Simulation summary

V5Fe3 (P4/mmm)
functional: r2SCAN
states at the Fermi level per eV per atom of its element (V 3d): 0.82
states at the Fermi level per eV per atom of its element (Fe 3d): 0.32

RhBi3 (Pnma)
functional: r2SCAN+rVV10
states at the Fermi level per eV per atom of its element (Rh 4d): 0.62
states at the Fermi level per eV per atom of its element (Bi 6s): 0.035
states at the Fermi level per eV per atom of its element (Bi 6p): 0.44

intermetallic CaScAuSn (F-43m)
functional: r2SCAN
states at the Fermi level per eV per atom of its element (Ca 3d): 0.39
states at the Fermi level per eV per atom of its element (Sc 3d): 0.89
states at the Fermi level per eV per atom of its element (Au 5d): 0.046
states at the Fermi level per eV per atom of its element (Sn 5s): 0.022
states at the Fermi level per eV per atom of its element (Sn 5p): 0.15

Y5SnTe5 (C2/m)
functional: r2SCAN+rVV10
states at the Fermi level per eV per atom of its element (Y 4d): 0.39
states at the Fermi level per eV per atom of its element (Sn 5s): 0.001
states at the Fermi level per eV per atom of its element (Sn 5p): 0.087
states at the Fermi level per eV per atom of its element (Te 5s): 0.001
states at the Fermi level per eV per atom of its element (Te 5p): 0.040

CeCm5N6 (C2/m)
functional: r2SCAN
states at the Fermi level per eV per atom of its element (Ce 5d): 0.12
states at the Fermi level per eV per atom of its element (Ce 4f): 1.46
states at the Fermi level per eV per atom of its element (Cm 6d): 0.18
states at the Fermi level per eV per atom of its element (Cm 5f): 0.036
states at the Fermi level per eV per atom of its element (N 2p): 0.030

La2Ge2Bi (P4/mbm)
functional: r2SCAN+rVV10
states at the Fermi level per eV per atom of its element (La 5d): 0.47
states at the Fermi level per eV per atom of its element (La 4f): 0.11
states at the Fermi level per eV per atom of its element (Ge 4s): 0.030
states at the Fermi level per eV per atom of its element (Ge 4p): 0.25
states at the Fermi level per eV per atom of its element (Bi 6s): 0.024
states at the Fermi level per eV per atom of its element (Bi 6p): 0.40

intermetallic Sc3Co8In (P3m1)
functional: r2SCAN
states at the Fermi level per eV per atom of its element (Sc 3d): 0.49
states at the Fermi level per eV per atom of its element (Co 3d): 0.94
states at the Fermi level per eV per atom of its element (In 5s): 0.039
states at the Fermi level per eV per atom of its element (In 5p): 0.55

LaPtCu4 (F-43m)
functional: r2SCAN
states at the Fermi level per eV per atom of its element (La 5d): 1.33
states at the Fermi level per eV per atom of its element (La 4f): 0.086
states at the Fermi level per eV per atom of its element (Pt 5d): 0.18
states at the Fermi level per eV per atom of its element (Cu 3d): 0.16